Computed values

- gas-phase reaction HfBr → Hf + Br: PBE0-D3(BJ) (remark: spin-orbit coupling is treated only roughly) d_reactant(Hf-Br), leaving ligand 2.442 Å, summed Wiberg-Mayer bond order to the departing ligand 1.25, relaxed bond force constant k_relaxed for the bond that dissociates 203 N/m, net charge on the dissociating ligand in the undissociated reactant from Bader analysis -0.61 e, electronic bond dissociation energy without fragment relaxation 427 kJ mol⁻¹
- gas-phase reaction HfCpBr3 → HfCpBr2 + Br: PBE0-D3(BJ) d_reactant(Hf-Br), leaving ligand 2.489 Å, summed Wiberg-Mayer bond order to the departing ligand 1.05, relaxed bond force constant k_relaxed for the bond that dissociates 192 N/m, net charge on the dissociating ligand in the undissociated reactant from Bader analysis -0.61 e, electronic bond dissociation energy without fragment relaxation 468 kJ mol⁻¹
- the gas-phase reaction HfCl3Br → HfCl3 + Br: PBE0-D3(BJ) d_reactant(Hf-Br), leaving ligand 2.453 Å, summed Wiberg-Mayer bond order to the departing ligand 1.11, relaxed bond force constant k_relaxed for the bond that dissociates 222 N/m, net charge on the dissociating ligand in the undissociated reactant from Bader analysis -0.57 e, electronic bond dissociation energy without fragment relaxation 475 kJ mol⁻¹